Simulation summary

[HSE06 ΔSCF on r2SCAN+rVV10 geometries] fluorinated monoclinic HfO2(-111), with 18.3 F per nm², C atom (bonded to 3 H and N; one of 8 alike) of intact adsorbed Sn(NMe2)4, coverage 0.76 per nm² (remark: its lab check passed, but had no case like this; the surface is metastable, as it has a lower form; a bond of the surface opens): C 1s BE (vs. E_vac of the adsorbate-free surface, one-point calibration to experiment) = 292.68 eV
[HSE06 ΔSCF on r2SCAN+rVV10 geometries] (101) surface of α-cristobalite SiO2 with a single-silanol density of 4.9 nm⁻², C atom (in C4H10GaO3; bonded to 2 H, O and C) of the adsorbed product of the step O-GaEt2* + O3 → O-GaEt(OOOEt)* (earlier: GaEt3 binds at O-H and loses Et as C2H6), adsorption density 0.61 nm⁻² (remark: its lab check passed, but had no case like this; the product may have lower forms): C 1s BE (vs. E_vac of the adsorbate-free surface, one-point calibration to experiment) = 291.44 eV